Pb$_{4}$STe$_{3}$ in C2/m, no. 12 was studied in GFN1-xTB (tight binding), where its average volume per atom equals 28 A^3/atom. CuCoHf$_{2}$Ge$_{2}$ in P3m1, no. 156 was studied in PET-OMat-S (machine-learned potential), where its average volume per atom equals 16 A^3/atom. Within LDA, ZnCaSi$_{2}$N$_{4}$ in I$\bar{4}$, no. 82 is found to have an average volume per atom of 11 A^3/atom. Tl$_{2}$PdCl$_{6}$ in Fm$\bar{3}$m, no. 225 was studied in HSE06, where its average volume per atom equals 28 A^3/atom.